Simulation summary

B3LYP predicts that Ag16Al7SiB8NS31 (P1) (no spin) has a density ρ of 4.11 g/cm^3. DFT (r2SCAN) predicts that GdPt2Zn3 (P6/mmm) has a density ρ of 11.96 g/cm^3, a ΔE vs. competing phases of -2 meV per atom, a cohesion energy of 4.08 eV atom⁻¹ and a Fermi-level density of states of 0.42 per eV per atom. DFT (r2SCAN) predicts that Hf1 In2 O5 (Cmcm) has a density ρ of 7.09 g/cm^3, a ΔE vs. competing phases of 75 meV per atom and a cohesion energy of 5.68 eV atom⁻¹. r²SCAN+rVV10 predicts that Cd1 Cu2 Ge1 Se2 Te2 (C2) has a density ρ of 5.93 g/cm^3, a ΔE vs. competing phases of 21 meV per atom and a cohesion energy of 3.30 eV atom⁻¹. DFT (r2SCAN) gives Nb16V15O76(SeO4) (Cm) a density ρ of 3.25 g/cm^3, a ΔE vs. competing phases of 10 meV per atom, a cohesion energy of 6.24 eV atom⁻¹ and a Fermi-level density of states of 0.10 per eV per atom. DFT (r2SCAN) predicts that As1 Hf1 Te1 (Immm) has a density ρ of 9.37 g/cm^3, a ΔE vs. competing phases of 22 meV per atom, a cohesion energy of 4.73 eV atom⁻¹ and a Fermi-level density of states of 0.12 per eV per atom. DFT (r2SCAN) predicts that Hf2Zn3Al3 (Pmmm) has a density ρ of 8.11 g/cm^3, a ΔE vs. competing phases of -9 meV per atom, a cohesion energy of 3.89 eV atom⁻¹ and a Fermi-level density of states of 0.27 per eV per atom. DFT (r2SCAN) gives Ba2 Co1 O4 (Pnma) a density ρ of 5.62 g/cm^3, a ΔE vs. competing phases of -11 meV per atom and a cohesion energy of 5.17 eV atom⁻¹. hybrid DFT (HSE06) predicts that NdZnSbO (P4/nmm) has a density ρ of 6.91 g/cm^3 and a ΔE vs. competing phases of -54 meV per atom. DFT (r2SCAN) gives EuMoO4 (I41/a) a density ρ of 6.22 g/cm^3, a ΔE vs. competing phases of -117 meV per atom and a cohesion energy of 5.97 eV atom⁻¹. r²SCAN+U gives O8 Si2 V3 (Pc) a density ρ of 4.25 g/cm^3 and a ΔE vs. competing phases of 26 meV per atom. r²SCAN+rVV10 gives TmAgSn (P63mc) a density ρ of 9.67 g/cm^3, a ΔE vs. competing phases of -89 meV per atom and a Fermi-level density of states of 0.13 per eV per atom. DFT (r2SCAN) predicts that Ba4Fe4O11 (P1) has a density ρ of 6.01 g/cm^3, a ΔE vs. competing phases of 12 meV per atom and a cohesion energy of 5.35 eV atom⁻¹. r²SCAN+rVV10 gives Cu1 F6 Pb1 (P-1) a density ρ of 6.07 g/cm^3, a ΔE vs. competing phases of 7 meV per atom and a cohesion energy of 3.59 eV atom⁻¹. DFT (r2SCAN) gives B-type Sc2O3 a density ρ of 4.14 g/cm^3, a ΔE vs. competing phases of 66 meV per atom and a cohesion energy of 7.11 eV atom⁻¹. In experiments on it, the density is 4.163 g/cm³ (monoclinic). In experiments on Sc2O3 (Ia-3), the cohesive energy is 7.07 eV per atom (heats of formation). DFT (r2SCAN) predicts that Ag1 Cs2 Se4 Ta1 (Fddd) has a density ρ of 4.98 g/cm^3, a ΔE vs. competing phases of -14 meV per atom and a cohesion energy of 3.94 eV atom⁻¹. r²SCAN+U gives Ag1 K1 O1 (I4/mmm) a density ρ of 4.11 g/cm^3. Experiment gives Ag1 K1 O1 (tetragonal, I-4) a density of 4.01 g/cm³ (directly measured density). DFT (r2SCAN) predicts that Ag2ZnSiS4 (Pc) has a density ρ of 4.36 g/cm^3, a ΔE vs. competing phases of -15 meV per atom and a cohesion energy of 3.58 eV atom⁻¹. In experiments on it, the density is 4.366 g/cm³ (monoclinic, calculated from X-ray cell). DFT (r2SCAN) predicts that V47WN24 (Cm) has a density ρ of 6.48 g/cm^3, a ΔE vs. competing phases of 11 meV per atom, a cohesion energy of 5.83 eV atom⁻¹ and a Fermi-level density of states of 0.53 per eV per atom. hybrid DFT (HSE06) gives Cl1 O3 Se1 Tb1 (Pnma) a density ρ of 4.65 g/cm^3 and a ΔE vs. competing phases of -55 meV per atom. DFT (r2SCAN) gives Al1 V4 W3 (R3m) a density ρ of 11.20 g/cm^3, a ΔE vs. competing phases of 61 meV per atom, a cohesion energy of 5.90 eV atom⁻¹ and a Fermi-level density of states of 0.74 per eV per atom. DFT (r2SCAN) gives Pt3 W5 (Cmmm) a density ρ of 20.24 g/cm^3, a ΔE vs. competing phases of 99 meV per atom, a cohesion energy of 7.21 eV atom⁻¹ and a Fermi-level density of states of 0.57 per eV per atom. optB86b-vdW predicts that F72 Se11 W1 (P-3) has a density ρ of 3.41 g/cm^3 and a ΔE vs. competing phases of 1 meV per atom. DFT (r2SCAN) predicts that potassium graphite (KC8) has a density ρ of 1.99 g/cm^3, a ΔE vs. competing phases of -19 meV per atom, a cohesion energy of 6.91 eV atom⁻¹ and a Fermi-level density of states of 0.20 per eV per atom.